Within DFT (PBEsol), the (101) surface of La3Cr2N6 (space group I4/mmm) (7.5 Å film) is found to have a mean distance to the nearest neighbour of 2.025 Å, a distance between the film's outermost nuclei of 7.038 Å and a shortest distance between two atoms of 1.672 Å.